Simulation summary

compound	space group	case	theory	result
orthorhombic AlCd4	Immm	using the Mg4Al cell parameters	LDA	D(E) averaged from about 0.2 eV below to about 0.2 eV above E_F 0.346 states/eV per atom
rhombohedral GaAuNiLa	R3m	-	M11-L	D(E) averaged from about 0.2 eV below to about 0.2 eV above E_F 0.720 states/eV per atom; ⟨v_F⟩ 4.048 10⁵ m/s
hexagonal Ti6Si2As	P-62m	-	rSCAN	D(E) averaged from about 0.2 eV below to about 0.2 eV above E_F 0.382 states/eV per atom
tetragonal Mo2LaSi2C	P4/mmm	-	HSE06	D(E) averaged from about 0.2 eV below to about 0.2 eV above E_F 0.332 states/eV per atom
LiY2Ag	P4/mmm	-	LDA	D(E) averaged from about 0.2 eV below to about 0.2 eV above E_F 0.894 states/eV per atom; ⟨v_F⟩ 3.310 10⁵ m/s
tetragonal Pd2ZrSr	P4/mmm	(001) biaxial strain, ε = -0.5%	rev-vdW-DF2	D(E) averaged from about 0.2 eV below to about 0.2 eV above E_F 0.666 states/eV per atom; ⟨v_F⟩ 3.987 10⁵ m/s; E_strain 0.563 meV/atom; average of the two in-plane principal stresses (tension taken as positive) -0.768 GPa
hexagonal Ti4PN2S	P-6m2	-	PBEsol	D(E) averaged from about 0.2 eV below to about 0.2 eV above E_F 0.375 states/eV per atom; shear modulus (VRH average) 138.7 GPa; Hill-averaged Young's modulus 340.1 GPa; C11 352.4 GPa; C12 104.9 GPa; C13 144.3 GPa
tetragonal AuNi2Pt3	P4/mmm	at p = 2.5 GPa	r²SCAN	D(E) averaged from about 0.2 eV below to about 0.2 eV above E_F 0.827 states/eV per atom; spin polarization around the Fermi energy -58.68 %; maximum site-projected spin moment 1.015 Bohr magnetons